reaction Mo((CH3)3CN)2Cl2(g) + 5 HCOOH(g) → Mo(s) + 2 CH3CN(g) + 9 HCHO(g) + 2 HCl(g) + H2O(g)
functional: ωB97M(2) with measured sublimation enthalpies
remark: the same calculation in ωB97M-V missed its lab check
reaction enthalpy at 298 K: 10.69 eV

Ru(CH2CHCHCH2)(CO)3(g) + 11 O3(g) → Ru(s) + 7 CO2(g) + 3 H2(g) + 11 O2(g)
functional: CCSD(T) with measured sublimation enthalpies
reaction enthalpy at 298 K: -40.77 eV